{"formula": "tetragonal silver gallium ditelluride (110)", "sg": "I-42d, No. 122", "case": "film thickness 11.1 Å", "xc": "r²SCAN+D3(BJ)", "remark": "doubtful: it includes the strain energy of another functional's geometry", "surface energy per unit area [J m⁻²]": 0.4}
{"formula": "CoCuAl2", "sg": "P4/mmm", "case": "(110) surface, 8.2 Å film", "xc": "vdW-DF-cx", "remark": "doubtful: it includes the strain energy of another functional's geometry", "surface energy per unit area [J m⁻²]": 1.9}
{"formula": "monoclinic Be2CdZnTe3Se (010)", "sg": "Cm, No. 8", "case": "film thickness 8.2 Å", "xc": "r2SCAN", "remark": "doubtful: it includes the strain energy of another functional's geometry", "surface energy per unit area [J m⁻²]": 0.3}
{"formula": "tetragonal CoNi2Cu (110)", "sg": "P4mm, No. 99", "case": "film thickness 3.5 Å", "xc": "PBE", "surface energy per unit area [J m⁻²]": 2.0}
{"formula": "hexagonal tantalum mononitride (10-10)", "sg": "P-62m, No. 189", "case": "film thickness 16.5 Å", "xc": "PET-MAD-S 1.6 (machine-learned potential)", "surface energy per unit area [J m⁻²]": 2.9}
{"formula": "TiCo2Al2", "sg": "I4mm", "case": "(110) surface, 6.0 Å film", "xc": "PBEsol", "surface energy per unit area [J m⁻²]": 2.2}
{"formula": "cubic MnZn (110)", "sg": "Pm-3m, No. 221", "case": "film thickness 8.3 Å", "xc": "LDA", "remark": "doubtful: it includes the strain energy of another functional's geometry", "surface energy per unit area [J m⁻²]": 2.2}
{"formula": "ruthenium metal (0001)", "case": "film thickness 17.0 Å", "xc": "LDA (VWN)", "remark": "doubtful: it includes the strain energy of another functional's geometry", "surface energy per unit area [J m⁻²]": 3.2}
{"formula": "PtPdSi", "sg": "I-4m2", "case": "(100) surface, 6.1 Å film", "xc": "PBE", "remark": "doubtful", "surface energy per unit area [J m⁻²]": 1.2}
{"formula": "Pd", "sg": "Fm-3m", "case": "(110) surface, 5.6 Å film", "xc": "MEAM (force field)", "surface energy per unit area [J m⁻²]": 1.7, "experiment": "Pd (fcc, Fm-3m): mean surface energy 2.1 J/m²"}
{"formula": "rock-salt MgS", "sg": "Fm-3m", "case": "(110) surface, 7.3 Å film", "xc": "PW91", "remark": "doubtful: it includes the strain energy of another functional's geometry", "surface energy per unit area [J m⁻²]": 0.8}
{"formula": "wurtzite MgTe", "sg": "P63mc", "case": "(10-10) surface, 16.0 Å film", "xc": "WC", "remark": "doubtful: it includes the strain energy of another functional's geometry", "surface energy per unit area [J m⁻²]": 0.3}